{"compound": "tetragonal BiOCl", "method": "r²SCAN+rVV10", "electron density of states mass [m_e]": 0.38, "effective density of conduction states at 300 K [per cm³]": 5.8e+18, "distance to the next conduction band [eV]": 0.47, "hole mass [m_e]": 1.1, "hole density of states mass [m_e]": 4.0, "effective density of valence states at 300 K [per cm³]": 2e+20}
{"compound": "SrMnF6", "space_group": "R-3", "method": "r²SCAN+U", "electron density of states mass [m_e]": 8.9, "effective density of conduction states at 300 K [per cm³]": 6.6e+20, "distance to the next conduction band of its spin [eV]": 0.00, "distance to the conduction bottom of the other spin [eV]": 0.68, "hole mass [m_e]": 6.4, "hole density of states mass [m_e]": 11}
{"compound": "LaSeF", "space_group": "P63/mmc", "method": "DFT-r2SCAN", "electron density of states mass [m_e]": 0.46, "effective density of conduction states at 300 K [per cm³]": 7.9e+18, "distance to the next conduction band [eV]": 1.18, "hole mass [m_e]": 1.2, "hole density of states mass [m_e]": 2.1, "effective density of valence states at 300 K [per cm³]": 7.6e+19}
{"compound": "Mg2CaSbAs", "space_group": "P3m1", "method": "r²SCAN+rVV10", "electron density of states mass [m_e]": 1.5, "effective density of conduction states at 300 K [per cm³]": 4.5e+19, "distance to the next conduction band [eV]": 1.05, "hole mass [m_e]": 0.55, "hole density of states mass [m_e]": 1.0, "effective density of valence states at 300 K [per cm³]": 2.7e+19}